## gamma-cupric molybdate
r²SCAN results
elastic constant (C24): 23.2 GPa
elastic constant (C25): 3.5 GPa
elastic constant (C26): 1.8 GPa
elastic constant (C34): 61.3 GPa
elastic constant (C35): 12.7 GPa
elastic constant (C36): 9.1 GPa

## TaNiRu in Cm
r²SCAN results
elastic constant (C44): 113 GPa
elastic constant (C55): 76.3 GPa
elastic constant (C66): 114 GPa
elastic constant (C15): 45.5 GPa
elastic constant (C25): -29.4 GPa
elastic constant (C35): -36.4 GPa

## tetragonal TaWN in P4/nmm, tetragonal
r²SCAN results
elastic constant (C11): 620 GPa
elastic constant (C12): 224 GPa
elastic constant (C13): 204 GPa
elastic constant (C33): 560 GPa
elastic constant (C44): 162 GPa
elastic constant (C66): 263 GPa

## orthorhombic YScGe2 in Amm2, orthorhombic
r²SCAN results
elastic constant (C44): 54.1 GPa
elastic constant (C55): 37.2 GPa
elastic constant (C66): 98.7 GPa

## Zn4Ga3Al in C2/m
r²SCAN results
elastic constant (C44): 25.5 GPa
elastic constant (C55): 22.8 GPa
elastic constant (C66): 38.9 GPa
elastic constant (C15): -21.2 GPa
elastic constant (C25): 1.1 GPa
elastic constant (C35): -11.6 GPa

## monoclinic Sc3Pd7 in C2/m, monoclinic
r²SCAN results
elastic constant (C46): -0.5 GPa

## monoclinic Fe3Co in C2/m, monoclinic
r²SCAN results
elastic constant (C44): 119 GPa
elastic constant (C55): 116 GPa
elastic constant (C66): 71.7 GPa
elastic constant (C15): -5.0 GPa
elastic constant (C25): -21.4 GPa
elastic constant (C35): 40.0 GPa

## monoclinic BaRh3As2 in C2/m, monoclinic
r²SCAN results
elastic constant (C11): 152 GPa
elastic constant (C12): 95.3 GPa
elastic constant (C13): 62.3 GPa
elastic constant (C22): 163 GPa
elastic constant (C23): 60.5 GPa
elastic constant (C33): 105 GPa

## monoclinic SrIrAl11 in C2/m, monoclinic
r²SCAN results
elastic constant (C46): -9.3 GPa

## monoclinic CoBi3 in P21/c, monoclinic
r2SCAN+rVV10 results
elastic constant (C11): 81.2 GPa
elastic constant (C12): 28.2 GPa
elastic constant (C13): 26.0 GPa
elastic constant (C22): 42.7 GPa
elastic constant (C23): 24.7 GPa
elastic constant (C33): 58.9 GPa

## monoclinic La4NSe2S in P2/m, monoclinic
r2SCAN+rVV10 results
elastic constant (C11): 144 GPa
elastic constant (C12): 48.1 GPa
elastic constant (C13): 65.2 GPa
elastic constant (C22): 144 GPa
elastic constant (C23): 65.5 GPa
elastic constant (C33): 133 GPa

## RhTi2Te4 in C2/m
r²SCAN results
elastic constant (C46): 8.6 GPa

## CuV2O6 in C2/c
r²SCAN results
elastic constant (C44): 24.0 GPa
elastic constant (C55): 26.7 GPa
elastic constant (C66): 50.3 GPa
elastic constant (C15): -17.2 GPa
elastic constant (C25): -9.0 GPa
elastic constant (C35): -11.1 GPa

## orthorhombic K2SiP2 in Ibam, orthorhombic
r2SCAN+rVV10 results
elastic constant (C44): 4.7 GPa
elastic constant (C55): 14.9 GPa
elastic constant (C66): 11.9 GPa

## orthorhombic Rb2SeO4 (dirubidium selenate) in Pnma, orthorhombic
r²SCAN results
elastic constant (C11): 51.5 GPa
elastic constant (C12): 18.3 GPa
elastic constant (C13): 17.4 GPa
elastic constant (C22): 42.1 GPa
elastic constant (C23): 16.8 GPa
elastic constant (C33): 46.6 GPa

## hexagonal CaNiO3 in P63mc, hexagonal
r2SCAN+U results
remark: elastically unstable
elastic constant (C11): 163 GPa
elastic constant (C12): 44.5 GPa
elastic constant (C13): 25.7 GPa
elastic constant (C33): 278 GPa
elastic constant (C44): -9.2 GPa